Simulation summary

- rhombohedral Si₇C₆Ge (R3m, no. 160): r²SCAN+rVV10 theoretical bandgap 0.0 eV